Calculated properties

the reaction Ru(dmbd)* → Ru* + dmbd* on Ru(0001) (dmbd: 2,3-dimethylbutadiene) was studied in rev-vdW-DF2 (remark: this method missed its lab check; DFT didn't follow the whole path), where its E_TS − E_IS, with the adsorbed reactant as initial state equals 0.74 eV. Within rev-vdW-DF2, the loss of one Br atom from adsorbed MoBr2 to the Mo(110) surface, leaving MoBr* and Br* (remark: this method missed its lab check; the barrier may be too low, as DFT didn't follow the whole path) is found to have an E_TS − E_IS, with the adsorbed reactant as initial state of 0.23 eV.